DFT results

When neutral antisite Pd on the Al sublattice in RhPdNiAl [F-43m] (supercell size: 32 atoms) is calculated with PBEsol, the density of states within about 0.4 eV of the Fermi level is 1.206 states/eV per atom, the spin polarisation near the Fermi level is -45.75 % and the largest spin moment on one atom is 0.703 μB.

When neutral antisite Y on the In sublattice (next to 6 Rh) in Y$_{2}$Rh$_{3}$PdIn$_{2}$ [P3m1] (supercell size: 32 atoms) is calculated with PBEsol, the density of states within about 0.4 eV of the Fermi level is 0.625 states/eV per atom.

We ran HSE06 on a neutral Ni vacancy (next to 2 Ag, 1 Au, 3 In and 4 Ni) in Ni$_{6}$AuAg$_{3}$In$_{2}$ [P3m1] (supercell size: 36 atoms) and found that its density of states within about 0.4 eV of the Fermi level is 0.477 states/eV per atom.

We ran LDA on a neutral Sb vacancy in NiSb$_{2}$ [Pa-3] (supercell size: 24 atoms) and found that its density of states within about 0.4 eV of the Fermi level is 0.474 states/eV per atom.